DFT results

Al2 Pd1 Pt1 (Fm-3m, #225) by WC => average DOS within approximately ±0.2 eV of the Fermi level 0.324 states/eV per atom, average Fermi velocity 9.878 10⁵ m/s
YCu2Al3 (P6/mmm), +3% shear strain between [0001] and [11-20] by PBEsol => average DOS within approximately ±0.2 eV of the Fermi level 0.266 states/eV per atom, E_strained − E_unstrained 3.809 meV/atom, σ_shear 2.512 GPa
Cu7Ag (Fm-3m) by r²SCAN => average DOS within approximately ±0.2 eV of the Fermi level 0.300 states/eV per atom
Al2 Ru3 Ta1 (P4/mmm, #123), constrained to the TaRu3In2 lattice by HISS => average DOS within approximately ±0.2 eV of the Fermi level 0.240 states/eV per atom
Cu2 S3 Sn1 (Imm2, #44), at a pressure of 3 GPa by r²SCAN => average DOS within approximately ±0.2 eV of the Fermi level 0.032 states/eV per atom
rock-salt ZrC by MS-B86bl => average DOS within approximately ±0.2 eV of the Fermi level 0.144 states/eV per atom
As1 Pt1 Sr1 (P6_3/mmc, #194) by WC => average DOS within approximately ±0.2 eV of the Fermi level 0.648 states/eV per atom
N1 Ta2 Ti1 (P4/nmm, #129), constrained to the TiV2N lattice by r²SCAN => average DOS within approximately ±0.2 eV of the Fermi level 0.478 states/eV per atom
Ga1 N2 Si1 V4 (P-6m2, #187) by r²SCAN => average DOS within approximately ±0.2 eV of the Fermi level 0.815 states/eV per atom
Cd2 Ru1 Zr3 (P4/mmm, #123) by r2SCAN-L => average DOS within approximately ±0.2 eV of the Fermi level 0.857 states/eV per atom
La4 Sc1 (R-3m, #166), at a pressure of 2 GPa by WC => average DOS within approximately ±0.2 eV of the Fermi level 1.657 states/eV per atom
YZnP (P-6m2) by r²SCAN => average DOS within approximately ±0.2 eV of the Fermi level 0.120 states/eV per atom, Drude plasma energy ħω_p averaged over directions 1.911 eV, intraband plasma energy for polarisation parallel to the basal plane 2.019 eV, intraband plasma energy for polarisation parallel to the c axis 1.672 eV, orientation-averaged ρλ product 75.82 10⁻¹⁶ Ω m², resistivity–mean free path product in the basal plane 71.53 10⁻¹⁶ Ω m²